{"compound": "vacuum-separated ZrO2 (101) slab containing 6 cation planes and constructed from the tetragonal structure (space group P42/nmc)", "system": "orientation indexed to a 3.6 × 3.6 × 5.2 Å cell, each surface covered with 2 H2O, 2 substitutional Gd at Zr sites with 1 vacant O site in each 45 Å² lateral cell, dopants in the middle of the slab", "method": "r²SCAN on r²SCAN+rVV10 geometries", "remark": "not checked against measurements; sensitive to the arrangement of H", "magnitude of the doping-induced change in the vacuum-level step [eV]": 0.38}
{"compound": "free-standing (-111) slab of monoclinic (P21/c) ZrO2 with 6 cation layers", "system": "with 2 H2O taken up on each face, doped with 2 N for O and 1 O vacancy per 44 Å² cell, dopants in the middle layers", "method": "r²SCAN on r²SCAN+rVV10 geometries", "remark": "not checked against measurements; sensitive to the arrangement of H", "magnitude of the doping-induced change in the vacuum-level step [eV]": 0.23}